## electron-impact ion-pair formation from gas-phase TaCl4(OSiH3) giving TaCl3(OSiH3)⁺ and Cl⁻
ωB97M-V//ωB97X-D3(BJ) results
remark: not checked against measurements
thermodynamic threshold (T = 0 K): 6.79 eV

## A-lanthanum oxide, vacancy-mediated Ti diffusion on the La sublattice, path: the lowest for long-range travel within one plane, charge -2
r2SCAN meta-GGA results
remark: not checked against measurements
lowest eigenvalue of the saddle-point elastic dipole tensor relative to the orientation-averaged ground state (positive for lattice expansion): 5.0 eV
middle eigenvalue of ΔP = P_saddle − ⟨P_ground state⟩, with ⟨ ⟩ the average over orientations (positive for lattice expansion): 9.4 eV
maximum eigenvalue of the elastic dipole difference P_saddle − ⟨P_gs⟩, with ⟨ ⟩ the average over orientations (positive = expansive): 21.7 eV

## a-LaAlO3, reaction La-O + NH3 → La-NH2 + H-O of one molecule with one La-O bond, at one 2.28 Å bond picked for a low transition state, with the attacked La bonded to 6 O, and the leaving O to 3 La at angles of 103° and 114° to the bond
transition-state theory on r2SCAN+rVV10 results
remark: not checked against measurements; a learned potential made the glass; other bonds change too; may be several orders of magnitude too high; the search is unsure in glasses with a metal; the attacked bond doesn't fully break; no tunnelling or back reaction
log10(k/s⁻¹) at 25 °C, with the molecule already next to the bond: 6.0
lg r at 25 °C (reaction frequency r per bond in s⁻¹, gas uptake equilibrated at 1 bar): 6.0

## amorphous Al2O3 surface with an OH density of 7.2 nm⁻², reaction [C6H5S]* + MoO2Cl2 → Cl* + [C6H5S]MoO2Cl at a full inhibitor layer of benzenethiol (bound by PhSH + OH* → C6H5S* + H2O; 2.7 per nm²), 1.11 nm² cell, gas at 10 Pa
transition-state theory on optB88-vdW//r2SCAN+rVV10 results
remark: not checked against measurements; from a constrained structure, not a true saddle; one patch of a glass that a learned potential made; the slab has a lower form; with estimated vibrations
log10 of the net rate per site in s⁻¹ at 250 °C, for this reaction in the absence of competing ones: 4.2
log10 of the net rate per site in s⁻¹ at 400 °C, for this reaction in the absence of competing ones: 4.2
log10 of the net rate per site in s⁻¹ at 550 °C, for this reaction in the absence of competing ones: 4.1

## gas-phase reaction LaBr2 → LaBr + Br
a collision-limit estimate on PBE0-D3(BJ) results
remark: not checked against measurements; a ground state's spin is unsure
upper bound on log10(k∞/s⁻¹) at 200 °C: -33.9
upper bound on log10(k∞/s⁻¹) at 300 °C: -25.3
upper bound on log10(k∞/s⁻¹) at 400 °C: -19.3

## pristine tungsten (110) substrate, surface W atom (bonded to 10 W, and to Al of the adsorbate; level with the adsorbate-free surface's top heavy atom; one of 3 alike) beside reacted AlMe3 (split into CH3Al (on W) and 2 × CH3 (on W)), coverage 0.88 per nm²
r2SCAN ΔSCF on r2SCAN+rVV10 geometries results
remark: its lab check passed, but had no case like this; other products may be lower
W 4f7/2 core-level binding energy (CLBE, Fermi-level reference, aligned to one measured peak): 30.95 eV
W 4f7/2 core-level shift with respect to the substrate line: -0.44 eV
initial-state component of the W 4f7/2 binding energy shift with respect to the substrate line: -0.33 eV
W 4f7/2 XPS shift due to final-state effects, measured from the substrate's own peak: -0.11 eV

## hydroxylated monoclinic HfO2(-111), with 2.3 terminal OH and 2.3 bridging OH per nm², band of the O-H stretch of OH bonded to two Hf (one mode per cell) at the reacting site after the step OH* + CF3COOH → O2CCF3* + H2O, 1.3 nm² cell
r2SCAN+rVV10 results
remark: not checked against measurements; the product may have lower forms
infrared band strength per cell for out-of-plane polarisation: 23 km/mol

## amorphous In-Ga-O (In:Ga = 1:1) containing one interstitial H2 molecule, Fermi level at the conduction band minimum, against H2 gas
DD-PBE0 results
remark: a learned potential made the glass; not checked against measurements
standard deviation of the formation energy across sites next to voids where H2 remains intact (q = 0): 0.18 eV

## amorphous MoO3 with an OH density of 4.1 nm⁻², as a model of native Mo oxide, MoCl5 adsorbed on a full inhibitor layer of butanethiol (bound by BuSH + OH* → C4H9S* + H2O; 4.1 per nm²), less one molecule per cell,, 1.46 nm² cell
transition-state theory on HSE06-D3(BJ)//r2SCAN+rVV10 results
remark: not checked against measurements; one patch of a glass that a learned potential made; with estimated vibrations
Arrhenius activation energy for molecular desorption (400 °C): 1.04 eV
log10 of the rate coefficient for molecular desorption in s⁻¹ at 250 °C: 7.8
log10 of the rate coefficient for molecular desorption in s⁻¹ at 400 °C: 10.0
log10 of the rate coefficient for molecular desorption in s⁻¹ at 550 °C: 11.4

## elementary step Ti(CH3)(NH)Cl3* + H* → Ti(NH)Cl3* + CH4* on N/Ti-terminated TiN(100)
rev-vdW-DF2 results
transition-state Ti–C bond length for the bond being broken: 2.55 Å
C-H separation at the saddle point for the nascent bond: 1.52 Å
TS imaginary mode frequency with a frozen slab (absolute value): 1390 cm^-1
net atomic Bader charges summed over the adsorbate in the transition state: -1.00 e
zero-point energy correction to the forward activation energy: 0.05 eV

## amorphous TiO2 with 4.1 OH per nm², reaction EtOH → OEt* + H* (by O-H scission; EtOH = ethanol), 1.46 nm² cell
r2SCAN+rVV10 results
remark: this method missed its lab check on barriers; one patch of a glass that a learned potential made; the saddle may be that of another motion
activation barrier from the adsorbed state: 0.64 eV
ΔE_TS (vs. separated reactants): -0.60 eV

## HfZrO4 (Pc), F on O's site next to W on Hf's site, an ordered alloy, in its lowest form at each charge
HSE06 hybrid DFT results
remark: the supercell may bias an open shell's anisotropy; not checked against measurements
Fermi level above E_V at which the stable charge state changes between +1 and 0, for a hydrostatic volume change of -1.5%: 4.557 eV
Fermi level above E_V at which the stable charge state changes between +1 and 0, for a hydrostatic volume change of +1.5%: 4.335 eV
ε(+1/0) − E_VBM at -2% biaxial (001) strain: 4.552 eV
ε(+1/0) − E_VBM at +2% biaxial (001) strain: 4.283 eV
Fermi level above E_V at which the stable charge state changes between +1 and 0, at -1% strain under uniaxial stress along [100]: 4.467 eV
Fermi level above E_V at which the stable charge state changes between +1 and 0, at +1% strain under uniaxial stress along [100]: 4.418 eV

## H atom adsorbed on the amorphous InGaZnO4 surface at 6.9 OH/nm², coverage 0.86 per nm²
r2SCAN+rVV10 results
remark: a self-trapped state could be lower; the gap nearly closes, so it's sensitive to the cell and method; one small patch, and a learned potential made the glass; the surface is metastable, as it has a lower form; a bond of the surface opens
total Bader charge summed over the adsorbate atoms, net of nuclear charge: 0.56 e
change in vacuum level on adsorption: -0.65 eV
absolute Hirshfeld spin moment of the adsorbate: 0.00 Bohr magnetons

## gas-phase dissociative attachment (e + (SiH3)2O → SiH3O + SiH3⁻)
CCSD(T)//ωB97X-D3(BJ) results
remark: not checked against measurements
thermodynamic threshold (T = 0 K): 4.16 eV

## a shorted capacitor of polar (Pca21) HfO2 (001) between Mo-ended MoN(0001) electrodes, 8 cation planes thick, NiAs-type MoN strained to fit the film, abrupt single-domain model, polarization counted from cubic fluorite
PBEsol with a finer k-mesh on r2SCAN+rVV10 geometries results
remark: the same calculation in r2SCAN+rVV10 missed its lab check; the electrode is strained by up to 5.7%; includes any change in the interface's bonding
electron barrier change ΔΦ_n upon polarization switching (away from the electrode minus toward it): -0.42 eV

## gas-phase dissociation Ti(SiMe3)Cl3 → TiCl3 + SiMe3
r2SCAN-D4//ωB97X-D3(BJ) results
remark: not checked against measurements
ΔE_diss(0 K): 1.89 eV

## tetragonal HfO2:Si (P42/nmc, Si at 6.25% of cations), clamped to the polar phase's (111) plane at +3% biaxial strain, in its own lowest orientation, one quasi-random Hf30Si2O64 cell
r2SCAN+rVV10 results
remark: this method missed its lab check; the tetragonal cell is distorted, and is tetragonal only on average
mean static k value at fixed strain: 25.8
clamped static out-of-plane κ for a fourfold axis about 55° to the film normal: 22.1
smallest principal value of ε_r^S (static): 19.6
middle eigenvalue of the static dielectric tensor at fixed strain: 24.9
greatest principal value of the static relative permittivity tensor at zero strain change: 33.0

## polar orthorhombic (Pca21) Hf0.5Zr0.5O2 with Y on 6.25% of the cation sites and F on 3.12% of the anion sites, stress-free, one quasi-random Hf15Zr15Y2O62F2 cell
DFT-LDA results
remark: not checked against measurements
one third of the trace of the optical dielectric tensor: 5.20

## two-atom system of uncharged Cr and Ta in free space, lowest electronic state found, classical scattering by the repulsive part of the potential, by centre-of-mass energy
scalar-relativistic r2SCAN results
remark: not checked against measurements
momentum-transfer cross section at 100 eV: 3.79 Å²
momentum-transfer cross section at 300 eV: 2.53 Å²
momentum-transfer cross section at 1000 eV: 1.49 Å²
momentum-transfer cross section at 3000 eV: 0.817 Å²

## gas-phase reaction of Ru(CO)3 with CH4 giving the oxidative-addition product RuH(CH3)(CO)3
CCSD(T)//ωB97X-D3(BJ) results
remark: the same calculation in ωB97M-V missed its lab check on activation energies; part of the path wasn't followed, so the barrier may be higher; its basis overbinds saddles with such heavy atoms, so the barrier is probably too low
relative enthalpy ΔH of the singlet TS at 298 K (separated reactants as zero): -11.6 kJ mol⁻¹

## (21-32) twin interface in WC-type TaN
LAK + Landauer transport results
remark: the same calculation in r2SCAN missed its lab check on pure metals' clean boundaries; sensitive to the cell, as the crystal has few channels
specific resistance: 140 fΩ m²
⟨R⟩, average electron reflection probability: 78.5 %
ballistic Landauer conductance per unit area: 0.005619 ×10¹⁵ S/m²

## the gas-phase dissociative electron attachment e⁻ + ZrO(OH)2 → Zr(OH)2 + O⁻
r2SCAN-D4//ωB97X-D3(BJ) results
remark: not checked against measurements; a ground state's spin is unsure
thermodynamic threshold (T = 0 K): 6.01 eV

## an isolated pair of neutral N and Sb atoms, lowest electronic state found, head-on collision, by centre-of-mass energy
scalar-relativistic r2SCAN results
remark: not checked against measurements
r_min at 1 eV: 1.478 Å
r_min at 3 eV: 1.427 Å
r_min at 10 eV: 1.313 Å
r_min at 30 eV: 1.146 Å
r_min at 100 eV: 0.897 Å
r_min at 300 eV: 0.665 Å

## C-type yttrium oxide, interstitial K atom (K_i)
r2SCAN meta-GGA results
remark: this charge state isn't settled
d_NN(K–O) at q = 0: 2.43 Å
d_NN(K–O) at q = -1: 2.43 Å

## reaction Cu(dmap)2* → Cu(CH3N(CH3)CH2C(CH3)O)(dmap)* + H* on Al-terminated θ-CuAl2(001) precovered with 1.1 dmap per nm², 1.83 nm² cell, dmap: 1-dimethylamino-2-propoxide
rev-vdW-DF2 results
remark: this method missed its lab check on clean surfaces' barriers; the surface itself rearranges
E_a from the adsorbed reactant: 1.53 eV
transition-state energy referenced to the vapour-phase reactant: -2.75 eV

## dissociation of rearranged CBr3I⁺ into CBr3⁺ and I in the gas phase
ωB97M-V//ωB97X-D3(BJ) results
remark: not checked against measurements; the ion is at best metastable
fragmentation energy at 0 K: -0.11 eV

## bare Cu(110) with adsorbed AlMe2Cl, coverage 0.93 per nm², intact
vdW-DF2 results
remark: the same calculation in r2SCAN+rVV10 missed its lab check; counts from the monomer, though the vapour can be largely dimers
ΔE_ads (negative means binding): -0.74 eV

## H at the [1-10]-tilt Σ11 (113) symmetric grain boundary in fcc Ir, interstitial, 1.17 solute atoms per nm²
r2SCAN meta-GGA results
nearest-neighbor H-Ir distance (shortest): 1.76 Å
QTAIM (Bader) atomic charge of the H solute: -0.08 e
change in grain boundary normal expansion with respect to the clean boundary: 0.02 Å

## N dangling bond (backed by three Ga) with added H near the interface of Al2SiO5 on GaN(0001), 1.3 Å into the GaN from interface 2, the N face, (000-1), of GaN against Al2SiO5
HSE06 hybrid DFT results
remark: one site in one model; a lower structure may be missing; not checked against measurements
ΔE(passivation) with H2 molecules as the source or sink of atoms, for ε_F at midgap in GaN (negative values exothermic): -2.33 eV

## OH adlayer on the Al-terminated RuAl (100) facet, 1.07 nm² cell
r2SCAN+rVV10//rev-vdW-DF2 results
remark: not checked against measurements; the surface itself rearranges
average formation energy per adsorbate at a coverage of 9.3 nm⁻², relative to gas-phase H2O and H2: -1.43 eV
average formation energy per adsorbate at a coverage of 11.2 nm⁻², relative to gas-phase H2O and H2: -1.41 eV
average formation energy per adsorbate at a coverage of 13.0 nm⁻², relative to gas-phase H2O and H2: -1.29 eV
average formation energy per adsorbate at a coverage of 19.5 nm⁻², relative to gas-phase H2O and H2: -0.93 eV

## the gas-phase reaction V(NtBu)(OtBu)3 → V(NtBu)(OtBu)2 + OtBu
ωB97M(2)//PBE0-D3(BJ) results
remark: not checked against measurements
reaction enthalpy for bond cleavage at 298 K: 389.5 kJ mol⁻¹

## gas-phase dissociative electron attachment e⁻ + BMeI2 → BI2⁻ + CH3
B2GP-PLYP-D3(BJ)//ωB97X-D3(BJ) results
remark: not checked against measurements
thermodynamic threshold (T = 0 K): 2.55 eV